keatite (silicon dioxide) (space group P43212), (100) slab, O-terminated, with Si and O beneath, from the bulk band edges; r2SCAN; electron affinity (EA): 2.38 eV [experimental value: SiO2 (amorphous): electron affinity = 0.9 eV (298 K)]
CuBS2 (10-1) (space group P21), Cu-terminated, with S beneath, from the bulk band edges; HSE06; VBM depth below vacuum: 6.06 eV
rock-salt LaP (space group Fm-3m), interstitial Li; r2SCAN+rVV10 with HSE06 band edges (remark: Its formation energy is below zero at every Fermi level, so either the crystal takes up this defect in bulk, or a competing phase that would limit it isn't listed); transition level ε(+/0) measured from the VBM: 0.12 eV; transition level ε(+/0) measured down from the CBM: 0.00 eV
SF6 (space group C2/m), F vacancy, site 4i at 0.07 0 0.29; r2SCAN+rVV10 with HSE06 band edges; transition level ε(+/0) measured from the VBM: 3.19 eV; transition level ε(+/0) measured down from the CBM: 6.00 eV; transition level ε(0/-) measured from the VBM: 6.62 eV; transition level ε(0/-) measured down from the CBM: 2.57 eV